First-principles data

compound  symmetry  method  remark  top optical phonon [cm-1]
LiAl(CN<sub>2</sub>)<sub>2</sub>  C2/c  r²SCAN  without LO-TO splitting  2175
KCuSe  P6<sub>3</sub>/mmc  r²SCAN  without LO-TO splitting  189
Sr<sub>2</sub>LuSbO<sub>6</sub>  R-3  r²SCAN  without LO-TO splitting  766
Pb<sub>2</sub>CdO<sub>2</sub>I<sub>2</sub>  C2/m  r2SCAN+rVV10  without LO-TO splitting  427